Ba1 Ca1 Sn1 in No. 186; DFT-r2SCAN; volume per atom: 38 Å³ per atom
Au3 Sc1 in No. 139; DFT-r2SCAN; volume per atom: 18 Å³ per atom
As6 Ce2 Sr3 Zr1 in No. 12; r2SCAN+rVV10; volume per atom: 27 Å³ per atom
Si2 Ta3 Zr1 in No. 42; DFT-r2SCAN; volume per atom: 17 Å³ per atom
Mg1 Sn2 Y1 in No. 123; DFT-r2SCAN; volume per atom: 25 Å³ per atom
Sb1 Ti5 in No. 65; DFT-r2SCAN; volume per atom: 18 Å³ per atom
Fe1 Sb2 Sc3 Zr3 in No. 189; DFT-r2SCAN; volume per atom: 21 Å³ per atom
NaPdHg in Imma; DFT-r2SCAN; volume per atom: 21 Å³ per atom
Bi2 Si2 Ti5 in No. 64; DFT-r2SCAN; volume per atom: 18 Å³ per atom
Ce2 Ga1 N5 Nb1 in No. 36; DFT-r2SCAN; volume per atom: 13 Å³ per atom
Ca1 O4 P1 Tl1 in No. 11; r2SCAN+rVV10; volume per atom: 16 Å³ per atom
Pd6CuSb in C2/m; DFT-r2SCAN; volume per atom: 15 Å³ per atom
La1 P2 Pd2 Sr1 in No. 164; DFT-r2SCAN; volume per atom: 22 Å³ per atom
Au1 Ca2 N1 Sr1 in No. 123; DFT-r2SCAN; volume per atom: 24 Å³ per atom
Co3 Ga3 Ge1 in No. 166; DFT-r2SCAN; volume per atom: 13 Å³ per atom
Fe4 In1 Zr1 in No. 216; DFT-r2SCAN; volume per atom: 15 Å³ per atom